rev-vdW-DF2 predicts that a sheet of TiOCl (Pmmn) (1-layer slab) has a mean density of states in a window of roughly ±0.2 eV centred on EF of 0.535 states/eV per atom.

rVV10 predicts that a P_Se center (next to 3 Ge) in SnGeS₂Se₂ (P3m1) (1/8 substitution) (remark: doubtful: the moment doesn't fit the electron count, so bands are partly filled on this k-mesh) has a net μ_spin per cell of 0.561 μB and a largest atomic spin magnetic moment of 0.191 μB.